| Compound | Space group | System | Theory | Remark | Result | measured |
|---|---|---|---|---|---|---|
| Al₆N₃P₂As | Pm, #6 | - | PBEsol | - | heat of formation -0.77 eV per atom | - |
| GaAlSeS | - | sheet, bilayer, parallel stacking, Se over S | LDA | doubtful | VBM depth below vacuum 5.17 eV | - |
| InGaP₂ | P3m1, #156 | 1/1 superlattice | PBEsol | - | G_VRH 39.45 GPa; VRH Young's modulus 100.3 GPa; Poisson's ratio (Hill) 0.271; Vickers hardness H_V from an empirical formula 5.958 GPa; v_L (polycrystal) 5.279 km/s; polycrystalline transverse sound velocity 2.957 km/s | - |
| HfTiW₄N₂ | P2₁/m, #11 | 2/2 superlattice | TM | - | average DOS within approximately ±0.4 eV of the Fermi level 0.566 states/eV per atom | - |
| HfZrIr₃Ni₃ | Pmmm, #47 | 2/2 superlattice | r2SCAN | - | mean separation ⟨d⟩ between zirconium and its 12 closest neighbors 2.727 Å | - |
| zincblende HgSe | F-43m, #216 | - | CHGNet 0.3.0 (machine-learned potential) | - | B_0 45 GPa | bulk modulus 53.8 GPa |
| Ti₂Co₂SiGe | P2₁/m, #11 | 2/2 superlattice | r2SCAN | - | calculated density 6.602 g/cm³; avg. NN distance r_NN 2.398 Å; cell parameter a 6.149 Å; lattice parameter b 3.728 Å; c lattice constant 6.898 Å; angle β between the conventional lattice vectors a and c 90.47 deg | - |
| VWO₄ | Pmn2₁, #31 | 2/2 superlattice | HSE06 | - | net magnetization 0.35 μB/atom | - |
| Zn₂C₃ | C2/m, #12 | - | PBEsol | - | m_h* (harmonic average over directions) 0.515 m₀ | - |
| Mn₂Co₂SiGe | P-6m2, #187 | 1/1 superlattice | r2SCAN | doubtful | heat of formation -0.28 eV per atom | - |
| AuPO₂ | Pm, #6 | - | r²SCAN+D3(BJ) | - | average volume per atom 14.9 Å3/atom | - |
| NpO₂F₂ | - | sheet | SevenNet-0 (machine-learned potential) | doubtful: it includes the strain energy of another functional's geometry | heat of formation -2.96 eV per atom | - |
| Bi2TaNbO8 | P2 | 1 + 1 superlattice | HSE06 | - | theoretical band-gap energy 3.48 eV | - |
| SrNiCu2 | R3m | - | PET-OMat-S (machine-learned potential) | - | average volume per atom 19.4 Å3/atom | - |
| PbAt₂ | - | sheet | HSE06 | - | theoretical band-gap energy 2.69 eV | - |
| Hf4Mo | C2/m | - | BEEF-vdW | - | average DOS within approximately ±0.4 eV of the Fermi level 1.021 states/eV per atom | - |